Calculated properties

HSE06 hybrid DFT predicts that trigonal Ta$_2$V$_2$CN$_3$ (11$\bar{2}$0) (P3m1, #156) (6.2 Å thick film) (remark: doubtful: it includes the strain energy of another functional's geometry) has a surface energy of 1.23 J/m2.
GGA-PBEsol gives a free-standing 2D crystal of PbGe$_2$Br$_6$ a lattice constant a of 4.081 Å, a lattice constant b of 21.41 Å and a height between the outermost atoms of 3.415 Å.
r2SCAN meta-GGA predicts that Ga replacing Sb (Ga$_{Sb}$) in permingeatite (Cu$_3$SbSe$_4$) (1 out of 4) has a substitution energy of -1.50 eV.
vdW-DF3-opt1 predicts that a neutral Si-site vacancy (V$_{Si}$) in tetragonal Cu$_2$SiTe$_4$ (I$\bar{4}$2m, #121) (35-atom supercell, elemental reference states) (remark: doubtful: it includes the strain energy of another functional's geometry) has a defect formation energy of 1.36 eV.
GGA-PBEsol gives tetragonal SrZn$_2$As$_2$ (101) (I4/mmm, #139) (11.5 Å thick film) a surface energy of 0.62 J/m2.
DFT-LDA predicts that Ca substituting for Cu in stannite Cu2CdSnS4 (I-42m) (1 in 8) (remark: doubtful: it includes the strain energy of another functional's geometry) has a substitution energy of -1.95 eV.
r2SCAN+rVV10 predicts that Ni replacing Rh (Ni$_{Rh}$) in a sheet of RhAlCl$_6$ (1 out of 4) (remark: doubtful: it includes the strain energy of another functional's geometry) has a substitution energy of 0.52 eV.
MVS predicts that hexagonal PtAu (10$\bar{1}$0) (P6$_3$/mmc, #194) (7.3 Å thick film) has a work function of 5.22 eV.
r2SCAN meta-GGA gives a neutral Pt-site vacancy (V$_{Pt}$) in tetragonal Ti$_2$RhPtCu$_2$Al$_2$ (P$\bar{4}$m2, #115) (32-atom supercell, elemental reference states) a defect formation energy of 3.36 eV.
GGA-PBEsol predicts that orthorhombic BaSr$_2$FeO$_5$ (010) (Immm, #71) (11.7 Å thick film) has a surface energy of 1.29 J/m2.
HSEsol gives the (001) surface of Cs2PuO2Cl4 (C2/m) (5.9 Å film) an electron affinity of 4.80 eV.
r2SCAN+SOC gives tetragonal CaAu$_4$Cd$_2$ (100) (I4/mmm, #139) (10.6 Å thick film) (remark: doubtful) a density of states within about 0.2 eV of the Fermi level of 0.373 states/eV per atom.